- NaBa5Ir4O18 in #1: r2SCAN meta-GGA calculated bandgap energy 0.16 eV
- InSnSb in #156, point defect Cl_i: r2SCAN+rVV10 ΔV on adding one Cl atom 38.9 Å^3, net cell magnetic moment change ΔM for one added Cl atom 0.00 μ_B
- ZrTa2C3 in #71: r2SCAN meta-GGA cell volume per atom 11.7 Å^3/atom
- B2 MnNi in Pm-3m: r2SCAN meta-GGA maximum local magnetic moment 3.79 μ_B, magnetic polarization J 2.25 T, magnitude of the spin polarisation of the Fermi-level density of states 38 %, energy of the lowest non-ferromagnetic order relative to the ferromagnetic state 141 meV per magnetic atom
- SrMgSi2 in #62: r2SCAN meta-GGA incompressibility 57 GPa
- BaSO4 in Pnma: r2SCAN meta-GGA mass per unit volume 4.45 g/cm3, formation energy ΔEcp relative to the most competing phases -157 meV atom⁻¹, cohesive energy (E_coh) 5.18 eV/atom; vs measured: density = 4.5 g/cm³ (rhombic), cohesive energy = 2929 kJ/mol (298 K, enthalpy of atomisation at 298.15 K)
- Rb2HgSe2 in #72, (112) face: r2SCAN+rVV10 specific surface energy 0.31 J/m^2
- Bi2P4O13 in #15: r2SCAN+rVV10 incompressibility 55 GPa
- Pd5HgSb in #123: r2SCAN+rVV10 net magnetic moment μ 0.00 Bohr magnetons per atom
- ZnAl2GeN4 in #121, (110) face: r2SCAN+rVV10 specific surface energy 2.48 J/m^2
- EuLu2O4 in #62, (001) face: r2SCAN meta-GGA vacuum work function 2.94 eV
- ZrSnO4 in #65, neutral point defect V_Zr: r2SCAN meta-GGA M_tot(with vacancy) − M_tot(pristine) 0.00 μ_B
- CdBeSe2 in #122: r2SCAN meta-GGA E_form -0.82 eV/atom
- hexagonal NbSi2, (22-43) face: r2SCAN meta-GGA vacuum work function 4.40 eV; vs measured: NbSi2 (P6222): work function = 4.19 eV (298 K)
- CoSn in #194: r2SCAN meta-GGA cell volume per atom 17.3 Å^3/atom
- Sc2GaTe in #194, neutral point defect V_Ga: r2SCAN meta-GGA M_tot(with vacancy) − M_tot(pristine) 0.00 μ_B
- Ba4In6O13 in Iba2: HSEsol E_form -2.07 eV/atom
- CdAl4As4S in #8: r2SCAN meta-GGA ε_elec from r2SCAN 7.72
- Ti4Cu2O in Fd-3m, (110) surface: r2SCAN meta-GGA specific surface energy 2.18 J/m^2
- ErAgSb2 in #129, (102) face: r2SCAN meta-GGA ΔE_ads of undissociated H2 at the r²SCAN level -0.18 eV
- Ti6N in #148: r2SCAN meta-GGA cell volume per atom 15.4 Å^3/atom
- ZrNb2Tc in #71: r2SCAN meta-GGA modulus of rigidity (G) 72 GPa, elastic modulus (E) 190 GPa
- CrTa2S6 in C2/m: r2SCAN+rVV10 (remark: the magnetic order is undecided) maximum local magnetic moment 2.54 μ_B, magnetic polarization J 0.17 T, magnitude of the spin polarisation of the Fermi-level density of states 48 %, energy of the lowest non-ferromagnetic order relative to the ferromagnetic state 1 meV per magnetic atom
- ordered Mg0.75Cd0.25Se in #215, (110) face: r2SCAN+rVV10 EA (semi-local DFT) 3.88 eV, ionisation potential from a semi-local functional 6.48 eV
- Pd2BiSb in #187, (21-30) face: r2SCAN+rVV10 specific surface energy 1.00 J/m^2
- Er2ZnS4 in Pnma, (121) surface: r2SCAN+rVV10 specific surface energy 0.87 J/m^2
- W7Mo24Ge in #225: r2SCAN meta-GGA cell volume per atom 15.7 Å^3/atom
- NaAg7Ta4Nb4O24 in #107, (105) face: r2SCAN meta-GGA (remark: may be polar) specific surface energy 1.11 J/m^2
- Sc4Hf3O12 in P-1, Sb on Hf's site: r2SCAN, against HSE06's band edges defect donor level below the conduction band edge 2.53 eV, acceptor level position above Ev 3.49 eV, trap depth of the deepest defect level, relative to the nearest band edge 2.53 eV
- Cu2InAlSeS3 in P1: r2SCAN meta-GGA mass per unit volume 4.49 g/cm3, formation energy ΔEcp relative to the most competing phases 25 meV atom⁻¹, cohesive energy (E_coh) 3.91 eV/atom
- Cu7Si in #187: r2SCAN meta-GGA net magnetic moment μ 0.00 Bohr magnetons per atom
- Ti47TaIn16 in Cm: r2SCAN meta-GGA (remark: the magnetic order is undecided) maximum local magnetic moment 1.12 μ_B, magnetic polarization J 0.00 T, magnitude of the spin polarisation of the Fermi-level density of states 1 %, energy of the lowest non-ferromagnetic order relative to the ferromagnetic state -25.5 meV per magnetic atom